First-principles data

H-terminated Si(111) with one H per top-layer Si atom, etch step (*Si)3SiH + HF(g) + H2O(g) → (*Si)2SiHF + *SiH + H2O(g) (HF breaking the Si-Si back bond, with H2O as the proton's relay), in-plane supercell area: 1.15 nm2 / transition-state theory on ωB97M-V//r2SCAN+rVV10 (remark: r2SCAN+rVV10 missed its lab check on barriers) / log10 of the rate constant of crossing the barrier in s⁻¹ (from the adsorbed state, 25 °C) -26.7 / log10 of the rate constant of crossing the barrier in s⁻¹ (from the adsorbed state, 250 °C) -10.7 / log10 of the rate constant of crossing the barrier in s⁻¹ (from the adsorbed state, 600 °C) -2.1